DFT results

- tetragonal germanium dioxide: DFT (PBE) calculated band gap E<sub>g</sub> 1.54 eV; vs experiment: optical gap 5.35 eV (rutile, direct-allowed transition)
- HfTaCN (R3m): DFT (PBEsol) cell volume per atom 11.2 Å³ per atom
- Fe<sub>2</sub>Pt<sub>3</sub>Ni<sub>3</sub> (Cmmm, #65), -1.5% strain applied along the [010] axis: DFT (PBE) cell volume per atom 13.1 Å³ per atom
- WZrGe<sub>2</sub>Si<sub>2</sub> (Amm2, #38): DFT (r2SCAN) near-Fermi-level density of states (DOS, window half-width ≈ 0.4 eV) 0.312 states/eV per atom
- PtNi<sub>4</sub>CuAl<sub>6</sub> (Pm, #6), +1.5% strain applied along the [010] axis: AM05 near-Fermi-level density of states (DOS, window half-width ≈ 0.4 eV) 0.330 states/eV per atom
- GeIn<sub>2</sub>STe<sub>3</sub> (R3m, #160): rev-vdW-DF2 cell volume per atom 27.8 Å³ per atom
- Co2Ni3Si10 (R-3m), -1.6% biaxial strain in the (0001) plane: DFT (PBEsol) out-of-plane strain ε<sub>⊥</sub> for the (0001) orientation 1.080 %
- CaHg<sub>5</sub> (F-43m, #216): DFT (PBE) enthalpy of formation -0.16 eV atom⁻¹
- CrFePd<sub>6</sub> (I4mm, #107), +0.75% strain applied along the [110] axis: DFT (LDA) (remark: doubtful: the cells may be in different spin or electronic states, so their differences needn't come from the stated change) near-Fermi-level density of states (DOS, window half-width ≈ 0.2 eV) 1.811 states/eV per atom, spin polarization near E<sub>F</sub> 22.86 %, maximum atom-resolved spin moment 2.431 Bohr magnetons, strain energy 3.914 meV atom⁻¹, uniaxial stress (+ tensile, − compressive) 4.062 GPa
- SiGe<sub>3</sub>O<sub>8</sub> (Immm, #71), external pressure of 4.5 GPa: PET-OMat-S (machine-learned potential) cell volume per atom 9.1 Å³ per atom
- Pb (Im-3m): DFT (r2SCAN) (remark: doubtful) structural energy difference ΔE relative to the fcc phase 21.84 meV atom⁻¹
- ScHgC<sub>2</sub> (P4/nmm, #129): PET-OMat-S (machine-learned potential) lowest ω<sub>opt</sub>(Γ) (< 0 if imaginary) -71.34 cm^-1